Na3PSe4 in P-421c by DFT (PBEsol) → effective mass of electrons 0.50 m₀